Computed values

PBEsol ΔSCF on r2SCAN+rVV10 geometries predicts that a surface Al atom (bonded to 3 N, and to 2 F of the adsorbate; 1.6 Å below the adsorbate-free surface's top heavy atom) beside reacted WF6 (turned into F6OW (with O from the slab, on Al)) on AlN(10-10) with coadsorbed OH and H, one on each first-layer Al and N atom, respectively (surface coverage 1.08 nm⁻²) (remark: its lab check passed, but had no case like this; the surface is metastable, as it has a lower form; other products may be lower) has an Al 2p3/2 binding energy shift relative to the substrate peak of 0.88 eV.
HSE06 ΔSCF on r2SCAN+rVV10 geometries predicts that a surface Al atom (bonded to F and 4 O, and to As of the adsorbate; 1.8 Å below the adsorbate-free surface's top heavy atom) beside intact adsorbed AsH3 on amorphous Al2O3 surface with F at an areal density of 7.2 atoms/nm² (surface coverage 0.90 nm⁻²) (remark: its lab check passed, but had no case like this; one small patch, and a learned potential made the glass; the surface is metastable, as it has a lower form) has an Al 2p3/2 binding energy shift relative to the substrate peak of 0.52 eV.